Computed values

DFT-HSE06 run on trigonal Cs2CeF6 (space group P-3m1) finished: calculated band gap = 5.46 eV
r2SCAN+rVV10 run on Cu(NH3)Cl (space group I213) finished: calculated band gap = 2.46 eV
DFT-HSE06 run on monoclinic Tl2CeGeSe4 (space group P2/m) finished: calculated band gap = 0.86 eV
DFT-HSE06 run on rhombohedral HgCdTeS (space group R3m) finished: calculated band gap = 0.31 eV